Calculated properties

r2SCAN+rVV10 gives Li2AgBiBr6 (space group C2) a band centre from the valence band top (filled shells, Br 4p) of -2.09 eV. r2SCAN+rVV10 gives Cs2Ag2NpTe4 (space group C2/m) a band centre from the valence band top (filled shells, Np 5f) of -1.20 eV, an electrons per atom (filled shells, Te 5s) of 1.7, a band centre from the valence band top (filled shells, Te 5s) of -10.71 eV, an electrons per atom (filled shells, Te 5p) of 4.7 and a band centre from the valence band top (filled shells, Te 5p) of -2.03 eV. r2SCAN predicts that Zn2AlCr3Se8 (space group R-3m) has a band centre from the valence band top (filled shells, Se 4p) of -2.77 eV. r2SCAN+rVV10 predicts that K3Ca2US6 (space group C2/m) has a band centre from the valence band top (filled shells, S 3p) of -1.72 eV.